Simulation summary

CaMg2As2 (P-3m1) | DFT (r2SCAN) | wavenumber of the lowest-lying optical phonon at the Brillouin zone centre (negative if imaginary) 114.8 cm^-1